Relaxed structures from a DFT study of these cases:
- (1-ethyl-1,4-cyclohexadiene)(ethylbenzene)ruthenium adsorbed on a full inhibitor layer of acetic acid (bound by AcOH → C2H3O2* + ½ H2; 6.7 per nm²) on bare Cu(111)
- the reaction [C2H3O2]* + Ru(PhEt)(Et-chd) → [C2H3O2]Ru(PhEt)* + Et-chd (Ru(PhEt)(Et-chd) = (1-ethyl-1,4-cyclohexadiene)(ethylbenzene)ruthenium) at a full inhibitor layer of acetic acid (bound by AcOH → C2H3O2* + ½ H2; 6.7 per nm²) on bare Cu(111)
- the reaction Ru(PhEt)(Et-chd) → Ru(PhEt)* + Et-chd* (Ru(PhEt)(Et-chd) = (1-ethyl-1,4-cyclohexadiene)(ethylbenzene)ruthenium) at a full inhibitor layer of acetic acid (bound by AcOH → C2H3O2* + ½ H2; 6.7 per nm²) on bare Cu(111)
- (1-ethyl-1,4-cyclohexadiene)(ethylbenzene)ruthenium adsorbed on a full inhibitor layer of acetic acid (bound by AcOH → C2H3O2* + ½ H2; 6.7 per nm²), less one molecule per cell, on bare Cu(111)
- the reaction [C2H3O2]* + Ru(PhEt)(Et-chd) → [C2H3O2]Ru(PhEt)* + Et-chd (Ru(PhEt)(Et-chd) = (1-ethyl-1,4-cyclohexadiene)(ethylbenzene)ruthenium) at a full inhibitor layer of acetic acid (bound by AcOH → C2H3O2* + ½ H2; 6.7 per nm²), less one molecule per cell, on bare Cu(111)
- the reaction Ru(PhEt)(Et-chd) → Ru(PhEt)* + Et-chd* (Ru(PhEt)(Et-chd) = (1-ethyl-1,4-cyclohexadiene)(ethylbenzene)ruthenium) at a full inhibitor layer of acetic acid (bound by AcOH → C2H3O2* + ½ H2; 6.7 per nm²), less one molecule per cell, on bare Cu(111)

They can include metastable forms and reference structures, such as a clean host or a free molecule. Learned potentials proposed many of the starting structures, and made any amorphous part.

A slab (C36Cu108H52O20Ru), relaxed in r2SCAN+rVV10 with the first 54 atoms held:
217
Lattice="13.0813 0 0 -6.5407 11.3288 0 0 0 30" pbc="T T F"
Cu 2.907 0 6
Cu 7.267 0 6
Cu 11.628 0 6
Cu 0.727 1.259 6
Cu 5.087 1.259 6
Cu 9.448 1.259 6
Cu -1.454 2.518 6
Cu 2.907 2.518 6
Cu 7.267 2.518 6
Cu 0.727 3.776 6
Cu 5.087 3.776 6
Cu 9.448 3.776 6
Cu -1.454 5.035 6
Cu 2.907 5.035 6
Cu 7.267 5.035 6
Cu -3.634 6.294 6
Cu 0.727 6.294 6
Cu 5.087 6.294 6
Cu -1.454 7.553 6
Cu 2.907 7.553 6
Cu 7.267 7.553 6
Cu -3.634 8.811 6
Cu 0.727 8.811 6
Cu 5.087 8.811 6
Cu -5.814 10.07 6
Cu -1.453 10.07 6
Cu 2.907 10.07 6
Cu 1.454 0 8.056
Cu 5.814 0 8.056
Cu 10.174 0 8.056
Cu -0.727 1.259 8.056
Cu 3.634 1.259 8.056
Cu 7.994 1.259 8.056
Cu 1.454 2.518 8.056
Cu 5.814 2.518 8.056
Cu 10.174 2.518 8.056
Cu -0.727 3.776 8.056
Cu 3.634 3.776 8.056
Cu 7.994 3.776 8.056
Cu -2.907 5.035 8.056
Cu 1.454 5.035 8.056
Cu 5.814 5.035 8.056
Cu -0.727 6.294 8.056
Cu 3.634 6.294 8.056
Cu 7.994 6.294 8.056
Cu -2.907 7.553 8.056
Cu 1.454 7.553 8.056
Cu 5.814 7.553 8.056
Cu -5.087 8.811 8.056
Cu -0.727 8.811 8.056
Cu 3.634 8.811 8.056
Cu -2.907 10.07 8.056
Cu 1.454 10.07 8.056
Cu 5.814 10.07 8.056
Cu 6.514 1.241 10.06
Cu 10.899 1.242 10.147
Cu 4.341 2.489 10.14
Cu 8.736 2.498 10.083
Cu 2.158 3.733 10.086
Cu 6.538 3.754 10.069
Cu 10.895 3.756 10.149
Cu -0.02 5.001 10.122
Cu 4.358 5.016 10.076
Cu 8.693 5.004 10.086
Cu -2.182 6.271 10.072
Cu 2.158 6.286 10.086
Cu 6.518 6.284 10.122
Cu -0.004 7.538 10.056
Cu 4.351 7.541 10.136
Cu 8.695 7.559 10.081
Cu -2.207 8.805 10.129
Cu 2.195 8.802 10.081
Cu 6.533 8.797 10.149
Cu -0.023 10.048 10.057
Cu -2.202 11.312 10.125
Cu 2.201 11.316 10.097
Cu 2.168 1.245 10.155
Cu -0.004 2.488 10.167
Cu -4.383 10.051 10.165
Cu 4.363 10.062 10.155
Cu 6.537 11.311 10.186
Cu 7.264 2.452 12.034
Cu 2.895 5.027 12.015
Cu 9.438 6.259 12.003
Cu 0.724 8.819 12.031
Cu 0.712 11.298 12.014
Cu 5.113 3.746 12.089
Cu 9.4 3.784 12.149
Cu 7.242 4.98 12.129
Cu 0.708 6.292 12.1
Cu -1.443 7.532 12.065
Cu 2.847 7.518 12.139
Cu -1.428 10.035 12.148
Cu 11.586 -0.001 12.215
Cu 0.758 1.243 12.239
Cu 5.114 1.236 12.172
Cu 9.4 1.258 12.165
Cu 2.94 2.549 12.198
Cu 11.621 2.518 12.181
Cu 0.726 3.79 12.166
Cu -1.517 5.02 12.182
Cu 5.016 6.269 12.163
Cu 7.265 7.473 12.154
Cu -3.62 8.745 12.199
Cu 5.063 8.78 12.162
Cu 7.257 10.014 12.235
Cu 2.858 10.054 12.162
Cu -3.614 11.29 12.151
O 6.157 4.143 13.832
O -0.31 7.148 13.753
O 8.632 1.61 13.997
O 1.136 4.3 14.042
O 7.709 6.906 14.033
O -0.899 10.155 14.04
O 2.961 0.024 14.084
O 5.608 1.076 14.082
O 11.598 2.456 14.124
O 3.112 3.235 14.11
O 9.026 3.817 14.098
O 4.872 5.946 14.134
O 2.53 7.59 14.075
O -3.441 8.053 14.078
O 5.153 8.742 14.096
O 2.354 9.831 14.056
O 11.429 0.22 14.16
O 1.08 1.238 14.196
O -1.598 5.371 14.168
O 7.155 9.742 14.193
C 8.728 2.715 14.621
C 2.175 3.898 14.639
C 5.551 4.998 14.574
C -0.885 6.316 14.55
C 8.766 7.311 14.605
C 2.449 8.712 14.64
C -0.794 11.273 14.624
C 2.066 0.648 14.711
C 11.538 1.346 14.715
C 6.149 9.192 14.718
H 9.433 5.807 15.897
C -0.641 6.553 16.008
C 9.011 6.812 15.999
C 8.42 2.673 16.091
C 2.306 4.293 16.085
C 5.693 4.819 16.055
H 2.635 5.337 16.102
C 2.421 8.734 16.142
C -0.399 11.247 16.072
H 0.693 11.293 16.098
C 2.21 0.674 16.208
C 11.607 1.358 16.219
H 7.336 2.607 16.19
H 0.436 6.516 16.18
C 6.122 9.05 16.216
H 5.392 3.805 16.322
H 6.746 4.932 16.313
H -0.977 7.562 16.259
H 3.267 0.727 16.47
H -0.493 0.98 16.508
H 8.845 1.78 16.544
H -3.364 7.451 16.519
H 5.661 8.099 16.484
H 1.379 8.805 16.464
H 2.947 9.614 16.51
H 10.856 0.686 16.636
H 5.749 0.788 16.598
H 1.666 1.508 16.647
H 11.481 2.367 16.607
H 8.778 3.568 16.597
H 3.04 3.679 16.599
H 1.335 4.233 16.576
H 5.095 5.55 16.595
H -1.147 5.809 16.619
H 8.077 6.745 16.555
H 2.858 7.826 16.551
H 7.122 9.124 16.641
H 5.504 9.852 16.625
H -0.72 10.329 16.56
H -4.733 11.066 16.601
H -2.722 9.571 17.433
H 1.177 10.274 18.318
H 0.59 7.822 18.464
C -2.869 9.45 18.5
H -2.202 7.39 18.571
H 2.988 0.156 18.791
H 6.176 0.795 18.946
C -2.613 8.22 19.133
H 2.987 8.294 19.106
H 2.619 6.568 19.163
C -3.377 10.535 19.277
C 1.095 10.455 19.391
C 0.896 7.857 19.515
C 2.389 7.535 19.617
C 6.484 0.062 19.685
H 2.082 10.805 19.745
H 1.72 1.612 19.917
H 0.315 7.089 20.038
C 0.574 9.209 20.089
Ru -1.476 9.867 20.221
H 3.36 1.839 20.53
C -2.782 8.103 20.53
H 2.709 7.507 20.66
C -3.657 10.399 20.658
C 2.341 1.57 20.814
C 6.116 0.213 21.047
H -2.508 7.18 21.027
C -3.309 9.185 21.295
H 5.524 1.064 21.369
C 2.294 0.196 21.467
H 1.97 2.33 21.503
C 0.219 9.376 21.453
H -5.288 11.267 21.692
H 0.116 8.505 22.094
C 0.38 10.754 22.06
H 1.425 11.089 22.182
H 2.811 0.225 22.431
H -3.474 9.067 22.36
H -0.097 10.795 23.042

A slab (C36Cu108H52O20Ru), relaxed in r2SCAN+rVV10 with the first 54 atoms held:
217
Lattice="13.0813 0 0 -6.5407 11.3288 0 0 0 30" pbc="T T F"
Cu 2.907 0 6
Cu 7.267 0 6
Cu 11.628 0 6
Cu 0.727 1.259 6
Cu 5.087 1.259 6
Cu 9.448 1.259 6
Cu -1.454 2.518 6
Cu 2.907 2.518 6
Cu 7.267 2.518 6
Cu 0.727 3.776 6
Cu 5.087 3.776 6
Cu 9.448 3.776 6
Cu -1.454 5.035 6
Cu 2.907 5.035 6
Cu 7.267 5.035 6
Cu -3.634 6.294 6
Cu 0.727 6.294 6
Cu 5.087 6.294 6
Cu -1.454 7.553 6
Cu 2.907 7.553 6
Cu 7.267 7.553 6
Cu -3.634 8.811 6
Cu 0.727 8.811 6
Cu 5.087 8.811 6
Cu -5.814 10.07 6
Cu -1.453 10.07 6
Cu 2.907 10.07 6
Cu 1.454 0 8.056
Cu 5.814 0 8.056
Cu 10.174 0 8.056
Cu -0.727 1.259 8.056
Cu 3.634 1.259 8.056
Cu 7.994 1.259 8.056
Cu 1.454 2.518 8.056
Cu 5.814 2.518 8.056
Cu 10.174 2.518 8.056
Cu -0.727 3.776 8.056
Cu 3.634 3.776 8.056
Cu 7.994 3.776 8.056
Cu -2.907 5.035 8.056
Cu 1.454 5.035 8.056
Cu 5.814 5.035 8.056
Cu -0.727 6.294 8.056
Cu 3.634 6.294 8.056
Cu 7.994 6.294 8.056
Cu -2.907 7.553 8.056
Cu 1.454 7.553 8.056
Cu 5.814 7.553 8.056
Cu -5.087 8.811 8.056
Cu -0.727 8.811 8.056
Cu 3.634 8.811 8.056
Cu -2.907 10.07 8.056
Cu 1.454 10.07 8.056
Cu 5.814 10.07 8.056
Cu -0.008 7.541 10.048
Cu 6.518 1.245 10.067
Cu 10.902 1.239 10.138
Cu 4.349 2.486 10.137
Cu 8.735 2.505 10.083
Cu 2.172 3.73 10.086
Cu 6.54 3.747 10.08
Cu 10.898 3.755 10.147
Cu -0.015 5.001 10.11
Cu 4.344 5.013 10.099
Cu 8.69 5.008 10.087
Cu -2.182 6.266 10.074
Cu 2.162 6.284 10.091
Cu 6.514 6.281 10.127
Cu 4.348 7.537 10.14
Cu 8.689 7.555 10.085
Cu -2.214 8.803 10.125
Cu 2.193 8.8 10.081
Cu -0.027 10.05 10.053
Cu -2.204 11.31 10.124
Cu 2.199 11.314 10.089
Cu 2.17 1.241 10.151
Cu -0.004 2.482 10.154
Cu 6.531 8.791 10.154
Cu -4.385 10.047 10.167
Cu 4.362 10.058 10.153
Cu 6.537 11.304 10.184
Cu 9.446 6.262 12.007
Cu 0.719 8.821 12.024
Cu 0.716 11.287 12.009
Cu 9.426 1.262 12.136
Cu 7.285 2.441 12.065
Cu 5.119 3.737 12.098
Cu 0.727 3.759 12.128
Cu 9.42 3.806 12.142
Cu 2.867 5.027 12.059
Cu 7.245 4.981 12.131
Cu 0.688 6.316 12.075
Cu -1.457 7.534 12.062
Cu 2.843 7.534 12.146
Cu -1.432 10.031 12.139
Cu 11.589 -0.001 12.214
Cu 0.761 1.243 12.23
Cu 5.125 1.225 12.169
Cu -1.452 2.518 12.178
Cu 2.969 2.519 12.194
Cu -1.487 5.017 12.188
Cu 5.007 6.263 12.169
Cu 7.264 7.464 12.171
Cu -3.627 8.741 12.202
Cu 5.062 8.777 12.161
Cu 7.251 10.011 12.237
Cu 2.859 10.063 12.157
Cu -3.618 11.281 12.152
O -0.305 7.187 13.738
O 6.186 4.16 13.845
O 1.586 4.573 13.813
O 8.455 1.74 13.886
O -0.933 10.138 14.033
O 2.921 0.01 14.086
O 5.559 1.058 14.09
O 11.591 2.459 14.128
O 9.071 3.881 14.113
O 4.847 5.924 14.141
O 7.694 6.932 14.073
O 2.524 7.631 14.086
O -3.438 8.048 14.083
O 5.138 8.74 14.097
O 2.349 9.872 14.05
O 11.381 0.226 14.161
O 1.062 1.26 14.192
O 3.198 3.07 14.192
O -1.457 5.327 14.188
O 7.13 9.758 14.199
C 8.675 2.792 14.583
C 2.37 3.918 14.589
C 5.545 4.99 14.584
C -0.826 6.337 14.551
C 8.757 7.335 14.631
C 2.444 8.756 14.642
C -0.85 11.253 14.625
C 2.037 0.651 14.709
C 11.512 1.349 14.718
C 6.129 9.199 14.72
C 2.254 4.251 16.047
H 9.512 5.906 15.965
C -0.622 6.634 16.004
C 9.006 6.874 16.041
C 8.402 2.669 16.051
C 5.653 4.792 16.066
C 2.415 8.8 16.145
C -0.487 11.213 16.082
H 0.606 11.223 16.129
C 2.185 0.677 16.206
C 11.585 1.355 16.223
H 7.325 2.544 16.176
H 2.505 5.308 16.167
H 0.45 6.646 16.201
H -1.005 7.638 16.197
C 6.103 9.058 16.219
H 5.341 3.774 16.309
H 8.876 1.77 16.44
H 1.215 4.118 16.353
H 6.699 4.895 16.356
H 3.235 0.83 16.457
H -0.511 0.986 16.508
H 5.608 8.128 16.493
H 1.374 8.896 16.463
H 2.958 9.676 16.498
H 10.844 0.671 16.638
H 5.677 0.757 16.613
H 11.447 2.36 16.618
H 8.743 3.545 16.598
H 5.044 5.516 16.6
H -1.119 5.901 16.635
H 8.068 6.733 16.574
H -3.432 7.571 16.575
H 2.837 7.891 16.571
H 7.112 9.09 16.629
H 5.529 9.889 16.636
H -0.842 10.297 16.552
H -4.663 11.031 16.593
H 1.572 1.453 16.66
H 2.912 3.635 16.654
H -2.791 10.224 17.958
H 7.542 0.768 18.223
H -1.034 8.501 18.391
H 1.594 9.669 18.678
H -5.653 10.348 18.731
H 5.351 1.787 18.832
H 3.497 11.306 18.842
H 2.59 0.88 18.926
C -2.569 9.913 18.973
C -1.577 8.95 19.214
H 4.037 9.654 19.152
C 7.44 1.04 19.274
H 0.163 0.505 19.355
H 8.167 1.846 19.479
C 3.405 10.462 19.53
C 6.003 1.381 19.6
C -5.652 11.046 19.571
C 1.945 10.018 19.655
C 2.285 0.297 19.799
C -3.23 10.559 20.059
C 1.058 11.131 20.139
H 1.873 9.166 20.34
Ru -1.063 10.789 20.424
H -5.997 10.5 20.452
H 3.8 10.781 20.497
H 2.265 0.987 20.647
C -1.253 8.6 20.555
H -0.456 7.894 20.75
C 5.678 1.532 20.97
H 4.771 2.049 21.269
C -2.984 10.104 21.391
C 0.731 11.293 21.509
C -2.007 9.129 21.637
H 7.579 2.115 21.949
C 6.803 1.33 21.965
H -3.526 10.554 22.214
H 1.079 10.565 22.237
H -1.784 8.823 22.651
H 6.408 1.278 22.981

A slab (C20Cu108H30O20), relaxed in r2SCAN+rVV10 with the first 54 atoms held:
178
Lattice="13.0813 0 0 -6.5407 11.3288 0 0 0 25" pbc="T T F"
Cu 2.907 0 6
Cu 7.267 0 6
Cu 11.628 0 6
Cu 0.727 1.259 6
Cu 5.087 1.259 6
Cu 9.448 1.259 6
Cu -1.454 2.518 6
Cu 2.907 2.518 6
Cu 7.267 2.518 6
Cu 0.727 3.776 6
Cu 5.087 3.776 6
Cu 9.448 3.776 6
Cu -1.454 5.035 6
Cu 2.907 5.035 6
Cu 7.267 5.035 6
Cu -3.634 6.294 6
Cu 0.727 6.294 6
Cu 5.087 6.294 6
Cu -1.454 7.553 6
Cu 2.907 7.553 6
Cu 7.267 7.553 6
Cu -3.634 8.811 6
Cu 0.727 8.811 6
Cu 5.087 8.811 6
Cu -5.814 10.07 6
Cu -1.453 10.07 6
Cu 2.907 10.07 6
Cu 1.454 0 8.056
Cu 5.814 0 8.056
Cu 10.174 0 8.056
Cu -0.727 1.259 8.056
Cu 3.634 1.259 8.056
Cu 7.994 1.259 8.056
Cu 1.454 2.518 8.056
Cu 5.814 2.518 8.056
Cu 10.174 2.518 8.056
Cu -0.727 3.776 8.056
Cu 3.634 3.776 8.056
Cu 7.994 3.776 8.056
Cu -2.907 5.035 8.056
Cu 1.454 5.035 8.056
Cu 5.814 5.035 8.056
Cu -0.727 6.294 8.056
Cu 3.634 6.294 8.056
Cu 7.994 6.294 8.056
Cu -2.907 7.553 8.056
Cu 1.454 7.553 8.056
Cu 5.814 7.553 8.056
Cu -5.087 8.811 8.056
Cu -0.727 8.811 8.056
Cu 3.634 8.811 8.056
Cu -2.907 10.07 8.056
Cu 1.454 10.07 8.056
Cu 5.814 10.07 8.056
Cu -0.007 7.543 10.05
Cu 6.519 1.246 10.066
Cu 10.904 1.241 10.134
Cu 4.35 2.489 10.136
Cu 8.737 2.507 10.08
Cu 2.173 3.732 10.086
Cu 6.541 3.75 10.079
Cu 10.9 3.759 10.147
Cu -0.015 5.004 10.11
Cu 4.344 5.015 10.098
Cu 8.692 5.01 10.088
Cu -2.18 6.271 10.074
Cu 2.163 6.287 10.091
Cu 6.514 6.282 10.125
Cu 4.348 7.54 10.137
Cu 8.691 7.558 10.083
Cu -2.211 8.807 10.129
Cu 2.194 8.803 10.081
Cu -0.026 10.052 10.055
Cu -2.203 11.313 10.128
Cu 2.198 11.315 10.089
Cu 2.171 1.243 10.155
Cu 0 2.484 10.154
Cu 6.532 8.794 10.152
Cu -4.384 10.051 10.168
Cu 4.363 10.062 10.153
Cu 6.539 11.308 10.186
Cu 9.447 6.265 12.006
Cu 0.721 8.824 12.026
Cu 0.714 11.288 12.014
Cu 9.429 1.263 12.128
Cu 7.285 2.445 12.058
Cu 5.12 3.742 12.095
Cu 0.726 3.76 12.127
Cu 9.421 3.808 12.145
Cu 2.866 5.029 12.059
Cu 7.246 4.984 12.131
Cu 0.688 6.318 12.077
Cu -1.454 7.539 12.066
Cu 2.842 7.536 12.147
Cu -1.429 10.038 12.148
Cu 11.59 0 12.212
Cu 0.762 1.244 12.238
Cu 5.127 1.232 12.17
Cu -1.45 2.518 12.173
Cu 2.969 2.521 12.193
Cu -1.488 5.021 12.189
Cu 5.004 6.266 12.164
Cu 7.261 7.466 12.166
Cu -3.628 8.744 12.2
Cu 5.06 8.779 12.159
Cu 7.251 10.013 12.237
Cu 2.859 10.064 12.157
Cu -3.617 11.283 12.16
O -0.321 7.199 13.746
O 6.178 4.167 13.846
O 1.577 4.569 13.816
O 8.439 1.728 13.863
O -0.93 10.169 14.047
O 2.918 0.006 14.096
O 5.545 1.088 14.098
O 11.585 2.456 14.119
O 9.066 3.863 14.121
O 4.836 5.93 14.135
O 7.684 6.925 14.068
O 2.511 7.64 14.086
O -3.445 8.035 14.075
O 5.133 8.739 14.094
O 2.34 9.882 14.053
O 11.377 0.224 14.159
O 1.056 1.25 14.202
O 3.189 3.064 14.185
O -1.461 5.33 14.187
O 7.128 9.75 14.197
C 8.657 2.772 14.574
C 2.359 3.908 14.588
C 5.536 5 14.581
C -0.829 6.338 14.555
C 8.752 7.32 14.623
C 2.429 8.764 14.644
C -0.89 11.285 14.641
C 2.028 0.637 14.723
C 11.499 1.35 14.713
C 6.126 9.193 14.717
H 9.506 5.874 15.938
C 8.354 2.634 16.035
C 2.241 4.224 16.048
C -0.603 6.613 16.01
C 9.009 6.845 16.026
H 7.271 2.55 16.131
C 5.642 4.808 16.064
C 2.397 8.801 16.148
C -0.636 11.243 16.124
C 2.164 0.649 16.221
C 11.554 1.366 16.218
H 2.487 5.28 16.183
H 0.473 6.612 16.187
H -0.971 7.616 16.233
C 6.098 9.047 16.216
H 5.323 3.794 16.312
H 0.442 11.136 16.269
H 8.786 1.711 16.416
H 1.202 4.083 16.351
H 6.688 4.908 16.353
H 3.209 0.809 16.485
H -0.54 1.012 16.514
H 5.613 8.109 16.483
H 1.357 8.889 16.473
H 2.938 9.678 16.503
H 10.817 0.677 16.631
H 5.58 0.835 16.603
H 11.401 2.372 16.603
H 8.715 3.491 16.6
H 2.9 3.603 16.648
H 5.035 5.538 16.594
H -1.093 5.872 16.636
H 8.072 6.709 16.564
H -3.419 7.535 16.557
H 2.826 7.892 16.565
H 7.101 9.094 16.633
H 5.506 9.867 16.629
H -1.131 10.38 16.566
H -4.671 10.996 16.598
H 1.541 1.416 16.674

A slab (C36Cu108H52O20Ru), relaxed in r2SCAN+rVV10 with the first 54 atoms held:
217
Lattice="13.0813 0 0 -6.5407 11.3288 0 0 0 30" pbc="T T F"
Cu 2.907 0 6
Cu 7.267 0 6
Cu 11.628 0 6
Cu 0.727 1.259 6
Cu 5.087 1.259 6
Cu 9.448 1.259 6
Cu -1.454 2.518 6
Cu 2.907 2.518 6
Cu 7.267 2.518 6
Cu 0.727 3.776 6
Cu 5.087 3.776 6
Cu 9.448 3.776 6
Cu -1.454 5.035 6
Cu 2.907 5.035 6
Cu 7.267 5.035 6
Cu -3.634 6.294 6
Cu 0.727 6.294 6
Cu 5.087 6.294 6
Cu -1.454 7.553 6
Cu 2.907 7.553 6
Cu 7.267 7.553 6
Cu -3.634 8.811 6
Cu 0.727 8.811 6
Cu 5.087 8.811 6
Cu -5.814 10.07 6
Cu -1.453 10.07 6
Cu 2.907 10.07 6
Cu 1.454 0 8.056
Cu 5.814 0 8.056
Cu 10.174 0 8.056
Cu -0.727 1.259 8.056
Cu 3.634 1.259 8.056
Cu 7.994 1.259 8.056
Cu 1.454 2.518 8.056
Cu 5.814 2.518 8.056
Cu 10.174 2.518 8.056
Cu -0.727 3.776 8.056
Cu 3.634 3.776 8.056
Cu 7.994 3.776 8.056
Cu -2.907 5.035 8.056
Cu 1.454 5.035 8.056
Cu 5.814 5.035 8.056
Cu -0.727 6.294 8.056
Cu 3.634 6.294 8.056
Cu 7.994 6.294 8.056
Cu -2.907 7.553 8.056
Cu 1.454 7.553 8.056
Cu 5.814 7.553 8.056
Cu -5.087 8.811 8.056
Cu -0.727 8.811 8.056
Cu 3.634 8.811 8.056
Cu -2.907 10.07 8.056
Cu 1.454 10.07 8.056
Cu 5.814 10.07 8.056
Cu 6.525 1.215 10.076
Cu 10.895 1.241 10.143
Cu 4.35 2.492 10.133
Cu 8.743 2.51 10.081
Cu 2.169 3.731 10.08
Cu 6.55 3.752 10.066
Cu 10.899 3.755 10.145
Cu 0.002 5.014 10.095
Cu 4.362 5.01 10.068
Cu 8.715 5.029 10.125
Cu -2.187 6.285 10.085
Cu 2.161 6.288 10.067
Cu 6.505 6.28 10.123
Cu 4.339 7.547 10.122
Cu 8.682 7.535 10.082
Cu 0.011 7.552 10.093
Cu -2.179 8.797 10.091
Cu 2.159 8.816 10.097
Cu -0.001 10.025 10.065
Cu -4.402 10.071 10.122
Cu 4.352 10.061 10.146
Cu -2.2 11.315 10.115
Cu 2.179 11.313 10.112
Cu 2.171 1.245 10.166
Cu -0.002 2.481 10.161
Cu 6.532 8.794 10.15
Cu 6.53 11.308 10.192
Cu 7.271 2.449 12.018
Cu 2.898 5.023 12.006
Cu 9.393 1.254 12.145
Cu 0.741 3.769 12.133
Cu 5.128 3.753 12.084
Cu -1.456 5.025 12.101
Cu 7.238 4.983 12.118
Cu -3.612 6.315 12.102
Cu 0.741 6.297 12.086
Cu 2.82 7.543 12.076
Cu -1.428 7.595 12.077
Cu -3.626 8.787 12.053
Cu 5.052 8.77 12.143
Cu -1.453 10.015 12.087
Cu 2.865 10.044 12.137
Cu 0.702 11.213 12.056
Cu 11.596 0 12.207
Cu 0.767 1.215 12.246
Cu 5.099 1.262 12.155
Cu -1.46 2.528 12.185
Cu 2.946 2.547 12.206
Cu 9.426 3.806 12.176
Cu 4.991 6.269 12.152
Cu 7.25 7.455 12.175
Cu -3.609 11.275 12.161
Cu 7.266 9.976 12.253
O -0.79 6.431 13.664
O -0.338 10.411 13.723
O 6.014 4.131 13.906
O 2.182 7.61 13.914
O 8.57 1.595 13.987
O 1.086 4.184 14.032
O 2.469 9.839 14.039
O 5.492 1.17 14.143
O 11.601 2.442 14.148
O 4.604 5.861 14.106
O -3.519 6.745 14.051
O 7.331 6.803 14.148
O 5.097 8.698 14.079
O -3.577 11.226 14.125
O 11.432 0.205 14.164
O 1.09 1.132 14.222
O 3.063 3.13 14.176
O 9.02 3.786 14.166
O 7.126 9.645 14.241
C 5.923 0.061 14.508
C 2.301 8.703 14.543
C 8.676 2.675 14.642
C 5.32 4.955 14.588
C 2.067 0.534 14.739
C 11.526 1.325 14.725
C 2.098 3.772 14.666
C 8.467 6.721 14.673
C 6.079 9.139 14.726
C -1.031 6.494 14.912
H -2.328 4.852 15.184
H -0.641 4.471 15.361
O -0.94 7.601 15.525
C -1.39 5.225 15.604
C 2.227 8.602 16.044
C -0.347 11.131 15.96
C 8.315 2.6 16.102
C 2.127 4.14 16.13
C 5.389 4.797 16.083
H 0.727 10.979 16.077
C 2.19 0.571 16.243
C 11.548 1.324 16.235
H 7.235 2.747 16.167
H 2.31 5.217 16.191
C 8.552 6.541 16.166
C 5.952 9.043 16.227
H -0.84 10.196 16.247
H 5.116 3.772 16.336
H 1.188 8.406 16.313
H 6.418 4.959 16.402
H 8.589 5.468 16.364
H 2.835 7.758 16.373
H 3.244 0.579 16.522
H 8.553 1.617 16.503
H -3.593 6.969 16.537
H 5.575 8.053 16.489
H 2.571 9.524 16.513
H 5.215 9.78 16.549
H 5.858 0.635 16.576
H 10.761 0.671 16.615
H 12.508 0.914 16.556
H 11.433 2.332 16.631
H 1.153 3.942 16.578
H 4.731 5.503 16.584
H -4.82 10.997 16.641
H 1.681 1.437 16.66
H 8.819 3.376 16.677
H 2.906 3.606 16.667
H -1.488 5.368 16.68
H 7.69 6.974 16.669
H 6.9 9.239 16.728
Cu -1.664 8.082 17.16
H -3.477 9.222 17.228
H 0.547 6.556 17.605
C -3.086 9.097 18.247
H -1.87 10.906 18.229
H 1.03 8.825 18.526
C 0.595 6.61 18.693
H 8.808 7.335 18.731
H -1.363 5.471 18.818
C -2.349 10.169 18.86
H 1.465 6.014 19.015
C -3.704 8.158 19.149
C 0.623 8.049 19.165
C -0.713 6.179 19.321
Ru -1.492 8.178 19.672
C -2.203 10.25 20.247
C -3.59 8.247 20.548
H 0.863 10.38 20.467
C 0.491 8.28 20.553
C -0.846 6.407 20.707
H -1.596 11.04 20.669
H 3.068 9.226 20.769
H 8.932 6.241 20.939
C -2.783 9.277 21.105
C 0.966 9.559 21.183
H -1.616 5.894 21.274
H 7.714 7.422 21.342
C 0.327 7.042 21.418
C 8.789 7.222 21.402
H 1.224 6.405 21.48
C 2.427 9.442 21.626
H 0.342 9.804 22.05
H 2.775 10.367 22.087
H -2.666 9.368 22.176
H 0.053 7.331 22.437
H 2.554 8.636 22.352
C -3.867 7.177 22.863
H -2.789 7.036 22.96
H 8.718 6.352 23.374
H -4.135 8.096 23.388
